Computed values

binary-encounter-Bethe (BEB) theory on G0W0 levels//ωB97X-D3(BJ) gives gaseous Mn(OAc) (name: (acetato)manganese) (remark: not checked against measurements) a total electron ionization cross section at 50 eV of 10.6 Å², a total electron ionization cross section at 70 eV of 11.5 Å², a total electron ionization cross section at 100 eV of 11.5 Å², a total electron ionization cross section at 200 eV of 9.79 Å², a total electron ionization cross section at 500 eV of 6.14 Å² and a total electron ionization cross section at 1000 eV of 3.83 Å².

PBEsol ΔSCF on r²SCAN+rVV10 geometries predicts that an I atom (in I3Ti; bonded to Ti, and to Rh of the surface) of reacted TiI4 (split into I3Ti (on Rh) and I (on Rh)) on pristine Rh(111) (θ = 1.01 nm⁻²) (remark: its lab check passed, but had no case like this; other products may be lower) has an E<sub>B</sub>(I 3d5/2) (E<sub>F</sub> = 0, calibrated to one experimental line) of 619.52 eV.

DFT-r2SCAN gives interstitial H at the (101) twin boundary in monoclinic HfO2 (most stable interstitial site, charge +1, one solute atom per 0.82 nm²) (remark: not checked against measurements; no finite-size charge correction) a segregation energy, E<sub>seg</sub>, with the solute at an interstitial site in bulk HfO<sub>2</sub> as reference (negative for attraction) of -0.15 eV.

PBEsol ΔSCF on r²SCAN+rVV10 geometries predicts that a C atom (bonded to 3 H and Si; one of 6 alike) of intact adsorbed SiMe3(NHSiMe3) on bare GaAs(110) surface (θ = 0.74 nm⁻²) (remark: its lab check passed, but had no case like this) has a C 1s binding energy (referenced to the vacuum level of the adsorbate-free surface, calibrated to one measured line) of 289.64 eV.

HSE06 at r²SCAN's lattice gives the N<sub>Se</sub>–V<sub>Zn</sub> pair in zinc-blende ZnSe (space group No. 216) (charge -2, C3v symmetry, local vibrational mode: the 2nd highest of 2) a harmonic wavenumber for a supercell of 64 lattice sites with single-k-point sampling of 311 1/cm.

DD-PBE0 on r²SCAN geometries predicts that an Mo atom inserted into amorphous As<sub>2</sub>Se<sub>3</sub> (lowest-energy site per supercell, averaged over supercells) (remark: not checked against measurements; a learned potential made the glass; the guest binds to a flaw of the glass in some cells) has a charge-state transition level (2+/+) referenced to the VBM of 0.58 eV and a charge-state transition level (+/0) referenced to the VBM of 0.98 eV.

r²SCAN+rVV10 gives a supported Rh3 cluster on SiO<sub>2</sub>(101) in the α-cristobalite phase (NH<sub>2</sub> density 4.9 nm⁻²) (most favorable stacked or standing-up configuration) (remark: the surface is metastable, as it has a lower form) a shortest Rh-Rh bond length in the cluster of 2.31 Å, a nearest-neighbour distance to surface N of 2.08 Å, a sum of the Bader charges of the cluster atoms of -0.17 e, a m<sub>s</sub> of the cluster (Hirshfeld, net) of 2.9 μ_B and a binding energy of the cluster to the surface, relative to the free cluster in the same frozen geometry (positive if bound) of 2.70 eV.

transition-state theory on r²SCAN+rVV10 predicts that a single Ta adatom on Al(100) (remark: this method missed its lab check on barriers; a lower site may have been missed; the adatom is metastable, as it's lower once it enters or rearranges the surface; the prefactor is assumed, and may be tenfold off; only a scale, as the barrier is under 3 kT) has an atomic exchange rate per path, adatom with surface atom, at 400 °C of 1.1e+12 s⁻¹.

r²SCAN on HSE06 geometries predicts that C on N's site next to Zn on Al's site in wurtzite AlN (space group P63mc) (charge -1, spin 1/2, about C3v symmetry, nucleus: Al with 4 N at 1.86 to 1.90 Å, 4.89 Å from the atom with the most spin, mean of 3 alike) has a ²⁷Al nuclear quadrupole coupling constant (NQCC) of -1.62 MHz and an integrated spin magnetization in the atom's Voronoi volume of 0.004 electrons.

ωB97M-V/SMD//B3LYP-D4 gives the aqueous oxidation of the Ge-Si bond of Ge(OH)F2-SiH3 (a cluster model of SiGe) by peracetic acid (3 further explicit waters, etchant at 1 mol/L, multistep oxidation) (remark: this method missed its lab check; B3LYP-D4 and ωB97M-V disagree, so the saddle may be misplaced; ωB97M-V's barriers for Ge and SiGe are far above those from measured etch rates) a gas-phase electronic contribution to the activation free energy at 25 °C of 56.4 kJ/mol, a continuum solvation correction ΔΔG_solv to the free-energy barrier at 25 °C of 17.6 kJ/mol, a vibrational zero-point term in the activation Gibbs energy at T = 25 °C of -7.6 kJ/mol, a thermal enthalpy component of the free energy barrier at 25 °C of -2.7 kJ/mol and an entropic component of the activation free energy (−TΔS, 25 °C) of 4.3 kJ/mol.

HSE06 ΔSCF gives a Hf atom (bonded to 8 O at 2.04 to 2.34 Å; 3.2 Å from the defect's centre; 2.0 Å into the amorphous HfO2 from the interface) at interstitial O (charge 0; 3.4 Å into the amorphous HfO2 from the interface) in a stack of amorphous HfO2 on amorphous SiO2 (remark: atoms' shifts narrowly missed their lab check; one small model of the interface; the frozen core made Hf's shifts 21% too large in test molecules) a Hf 4f binding energy shift with respect to the same atom without the defect of -0.10 eV.

r²SCAN+rVV10 gives ZnEt2 adsorbed on hydroxylated tetragonal SrTiO3(001), SrO-ended, with 3.3 OH that bridge two Sr and 3.3 lattice OH per nm² (molecularly adsorbed at 0.83 per nm²) (remark: not checked against measurements; the real surface's reconstruction is left out; the surface is metastable, as it has a lower form; a bond of the surface opens) an E<sub>ads</sub> (negative for stable adsorption) of -1.82 eV.